Calculations on tin gallium oxide (SnGa2O4) (Ama2) with MACE-MPA-0 (machine-learned potential) yield a ΔH_f of -1.83 eV atom⁻¹.
Calculations on ordered Mg0.8Zn0.2O (I4/m) with PBE yield a cell volume per atom of 9.7 Å³ per atom.
With PBEsol, we obtain for palladium platinum silicide (PdPt3Si4) (Amm2) (+2% [010] uniaxial strain) a largest Pd–ligand distance in the first coordination shell of 2.552 Å and a mean lateral strain ε_lat of -0.754 %.
With r²SCAN, we obtain for tungsten molybdenum carbide (WMo2C3) (P-6m2) (at a pressure of 6 GPa) a lowest zone-center optical phonon frequency (negative if imaginary) of 171.0 cm^-1.